Computed values

Q: What does r2SCAN give for Ta2AlSn3 [Fmm2]?
A: The mean bond length at the Al site for 15-fold coordination is 3.370 angstrom.